{"compound": "monoclinic InScCS", "space_group": "#10", "method": "DFT-PBEsol", "calculated electronic band gap [eV]": 0.00}